With r2SCAN+rVV10, we obtain for the reaction N-AlH2(NEtMe2)* + NH3 → N-AlH(NH2)(NEtMe2)* + H2 (co-reactant's ligand exchange; following N-H* + AlH3(NEtMe2) → N-AlH2(NEtMe2)* + H2; the grafted Al is bonded to one N and two NH2 of the surface) on (10-10)-oriented AlN functionalized with a single NH2 at every surface Al site and a single H at every surface N site (simulation box cross-sectional area: 0.93 nm2) (remark: a ligand had already left the adsorbed group, unlike in the equation; the reference surface relaxed to a lower form; the starting fragment isn't quite the equation's) a computed E_gap (thin slab, incl. surface states, before reaction) of 4.09 eV and a computed post-reaction bandgap of the thin slab with surface states included and any volatile product desorbed of 4.06 eV.

Calculations on the 8-formula-unit CaTiO3 perovskite supercell with 1 La substituted for Ca and 1 Sc for Ti (space group P1, single quasi-random configuration, relaxed stress-free cell, referred to pseudocubic axes a ≤ b ≤ c) with LDA (remark: not checked against measurements; the perovskite cell's tilts and polarity may come from its cation order; functionals disagree on how polar it is; the cell is polar, so this may be a frozen ferroelectric's response; includes local shifts around the defects) yield an ionic polarization P_ion (nominal charges) of 1.5 μC cm⁻².